r²SCAN predicts that HfO2 (polar orthorhombic, No. 29) doped with Y on 3.12% of cation sites and H on 1.56% of anion sites (no applied stress, random alloy modelled by one Hf31YO63H SQS, single-domain, axis convention: 1 the longest axis, 3 parallel to P on the fluorite-referenced branch) (remark: not checked against measurements) has a C11 of 380 GPa, a C22 of 410 GPa, a C33 of 404 GPa, a C23 of 132 GPa, a C13 of 110 GPa and a C12 of 146 GPa.

r²SCAN predicts that Hf0.5Zr0.5O2 (polar orthorhombic, No. 29) doped with Al on 6.25% of cation sites and H on 3.12% of anion sites (no applied stress, random alloy modelled by one Hf15Zr15Al2O62H2 SQS, single-domain, axis convention: 1 the longest axis, 3 parallel to P on the fluorite-referenced branch) (remark: not checked against measurements) has a C11 of 330 GPa, a C22 of 388 GPa, a C33 of 389 GPa, a C23 of 131 GPa, a C13 of 100 GPa and a C12 of 129 GPa.

r2SCAN+rVV10 gives polar orthorhombic (Pca21) HfO2 with Ag on 6.25% of the cation sites and compensating vacancies on 4.69% of the O sites (stress-free, one quasi-random Hf30Ag2O61 cell, single domain, axis 1 the long one and 3 along the polarization as counted from fluorite) (remark: not checked against measurements) a C11 of 316 GPa, a C22 of 370 GPa, a C33 of 389 GPa, a C23 of 131 GPa, a C13 of 123 GPa and a C12 of 150 GPa.

HSE gives wurtzite Al0.67Sc0.33N alloyed with Hf at 8.33% of the metal sites and C at 8.33% of the non-metal sites (fully relaxed, single Al28Sc16Hf4C4N44 SQS, single domain) (remark: not checked against measurements) a C11 of 299 GPa, a C12 of 157 GPa, a C13 of 134 GPa, a C33 of 180 GPa and a C44 of 112 GPa.

r2SCAN+rVV10 gives Hf0.5Zr0.5O2:Na (Pca2₁, 6.25% cation-site substitution, 4.69% of O sites vacant for charge balance) (no applied stress, random alloy modelled by one Hf15Zr15Na2O61 SQS, single-domain, axis convention: 1 the longest axis, 3 parallel to P on the fluorite-referenced branch) (remark: not checked against measurements) a C11 of 290 GPa, a C22 of 366 GPa, a C33 of 381 GPa, a C23 of 128 GPa, a C13 of 106 GPa and a C12 of 139 GPa.

GGA-PBEsol predicts that wurtzite GaN co-doped with Mg (8.33% of cation sites) and Si (8.33% of cation sites) ((0001) film, biaxial strain ε = +2%, one Ga40Mg4Si4N48 quasirandom cell, no domain walls) (remark: not checked against measurements) has a C11 of 297 GPa, a C12 of 96 GPa, a C13 of 86 GPa, a C33 of 320 GPa and a C44 of 92 GPa.

r2SCAN+rVV10 predicts that polar orthorhombic (Pca21) ZrO2 with Al on 3.12% of the cation sites and V on 3.12% of the cation sites (stress-free, one quasi-random Zr30AlVO64 cell, single domain, axis 1 the long one and 3 along the polarization as counted from fluorite) (remark: not checked against measurements) has a C11 of 312 GPa, a C22 of 367 GPa, a C33 of 373 GPa, a C23 of 124 GPa, a C13 of 95 GPa and a C12 of 120 GPa.

HSE gives cation-deficient wurtzite ZnO with 4.17% of cation sites vacant to compensate In on 8.33% of cation sites (fully relaxed, single Zn42In4O48 SQS, single domain) (remark: not checked against measurements) a C11 of 186 GPa, a C12 of 106 GPa, a C13 of 87 GPa, a C33 of 145 GPa and a C44 of 40 GPa.